A neutral fluorine-site vacancy (site 2 of 3) in AgRhF5 [#15] (28-atom cell, from the pure elements) was studied in HSE (remark: doubtful: it includes the strain energy of another functional's geometry), where its formation enthalpy equals 2.11 eV.
Within GGA-PBEsol, a neutral K vacancy in RbKAuSb [P21/m] (32-atom cell) (remark: doubtful: the result may have an error that comes from the set-up or the analysis) is found to have a largest local magnetic moment (spin contribution) of 0.034 μB.
Within vdW-DF2, a neutral Al vacancy in Hf4GaAlN2 [P-6m2] (32-atom cell, from the pure elements) (remark: doubtful: it includes the strain energy of another functional's geometry) is found to have a formation enthalpy of 2.71 eV.
A neutral ruthenium-site vacancy in Ru2CuZn9 [#123] (48-atom cell) was studied in r2SCAN+SOC, where its electronic DOS in a window of about ±0.4 eV centered on the Fermi energy equals 0.381 states/eV per atom.